Computed values

reactant complex (RC) for the abstraction AlH(CH3)2(g) + H(g) → AlH(CH2)(CH3)(g) + H2(g), calculated as a doublet / PBE0-D3(BJ)//ωB97X-D3(BJ) (remark: not checked against measurements) / enthalpy change from the free reactants at 298 K -50.4 kJ mol⁻¹
gas-phase adduct of GaF3 with HCOOH preceding protonolysis to Ga(HCOO)F2 and HF, in the singlet electronic state / PBE0-D3(BJ)//ωB97X-D3(BJ) (remark: not checked against measurements) / enthalpy change from the free reactants at 298 K -144.7 kJ mol⁻¹
gas-phase Ga(CH3)3 + Al(C2H5)3 ligand-exchange product complex before dissociation into Ga(C2H5)(CH3)2 and Al(C2H5)2(CH3), in the singlet electronic state / PW6B95-D3(BJ)//ωB97X-D3(BJ) (remark: not checked against measurements) / enthalpy change from the free reactants at 298 K -69.4 kJ mol⁻¹
MoOF4···SiH(OSiH3)3 pre-reactive complex leading to Mo(Si(OSiH3)3)(OH)F4 in the gas phase, singlet; second reactant: a molecular model of a hydride; surface modeled: silica / ωB97M-V//ωB97X-D3(BJ) (remark: not checked against measurements) / enthalpy change from the free reactants at 298 K -59.5 kJ mol⁻¹
intermediate species in the vapor-phase ligand exchange of TiCl4 with Al(C2H5)3 producing Ti(C2H5)Cl3 and Al(C2H5)2Cl, singlet, both breaking and forming bonds present / ωB97M-V//ωB97X-D3(BJ) (remark: not checked against measurements) / enthalpy change from the free reactants at 298 K -47.1 kJ mol⁻¹
gas-phase adduct of MoOCl4 with N2H4 preceding protonolysis to MoO(NH2NH)Cl3 and HCl, in the singlet electronic state / PW6B95-D3(BJ)//ωB97X-D3(BJ) (remark: not checked against measurements) / enthalpy change from the free reactants at 298 K -88.0 kJ mol⁻¹
entrance-channel complex of the gas-phase TaI5 + AlCl3 → TaClI4 + AlCl2I exchange reaction, in the singlet electronic state / PW6B95-D3(BJ)//ωB97X-D3(BJ) (remark: not checked against measurements) / enthalpy change from the free reactants at 298 K -67.2 kJ mol⁻¹
entrance-channel complex of the gas-phase NbBr5 + Al(C2H5)3 → Nb(C2H5)Br4 + Al(C2H5)2Br exchange reaction, in the singlet electronic state / r2SCAN-D4//ωB97X-D3(BJ) (remark: not checked against measurements) / enthalpy change from the free reactants at 298 K -34.0 kJ mol⁻¹
the reactant complex of the gas-phase ligand exchange Ir(acac)(CO)2 + BH3 → IrH(CO)2 + BH2OC(CH3)(CHC(CH3)(O)), singlet; acac: acetylacetonate / PW6B95-D3(BJ)//ωB97X-D3(BJ) (remark: not checked against measurements) / enthalpy change from the free reactants at 298 K -56.5 kJ mol⁻¹
an intermediate of the gas-phase ligand exchange InCl3 + AlH(CH3)2 → InHCl2 + Al(CH3)2Cl, singlet, with both the old and the new bonds / r2SCAN-D4//ωB97X-D3(BJ) (remark: not checked against measurements) / enthalpy change from the free reactants at 298 K -154.9 kJ mol⁻¹
reactant complex of the gas-phase ligand exchange Si(CH3)3(N(CH3)2) + AlH3 → SiH(CH3)3 + AlH2(N(CH3)2), in the singlet electronic state / PBE0-D3(BJ)//ωB97X-D3(BJ) (remark: not checked against measurements) / enthalpy change from the free reactants at 298 K -126.1 kJ mol⁻¹
product complex of the gas-phase silylation Cu(acac)2 + Si2H6 → Cu(SiH3)(acac) + SiH3OC(CH3)(CHC(CH3)(O)), doublet; acac: acetylacetonate / PW6B95-D3(BJ)//ωB97X-D3(BJ) (remark: not checked against measurements) / enthalpy change from the free reactants at 298 K 20.4 kJ mol⁻¹
the product complex of the gas-phase ligand exchange Ru(acac)2(CO)2 + Si2H6 → RuH(acac)(CO)2 + CH3C(O)CHC(CH3)OSiH2SiH3, singlet; acac: acetylacetonate / PW6B95-D3(BJ)//ωB97X-D3(BJ) (remark: not checked against measurements) / enthalpy change from the free reactants at 298 K -30.0 kJ mol⁻¹
intermediate of the gas-phase insertion Ti(N(CH3)2)2Cl2 + SiH2 → Ti(N(CH3)2)2(SiH2Cl)Cl, off-path singlet with both the original and the newly formed bonds / PBE0-D3(BJ)//ωB97X-D3(BJ) (remark: not checked against measurements) / enthalpy change from the free reactants at 298 K -112.3 kJ mol⁻¹
entrance-channel complex of the gas-phase MoO2Cl2 + AlH3 → MoH(O)2Cl + AlH2Cl exchange reaction, in the singlet electronic state / ωB97M-V//ωB97X-D3(BJ) (remark: not checked against measurements) / enthalpy change from the free reactants at 298 K -109.6 kJ mol⁻¹
entrance-channel complex of the gas-phase WOF4 + SiH2Cl2 → WOClF3 + SiH2ClF exchange reaction, in the singlet electronic state / r2SCAN-D4//ωB97X-D3(BJ) (remark: not checked against measurements) / enthalpy change from the free reactants at 298 K -27.0 kJ mol⁻¹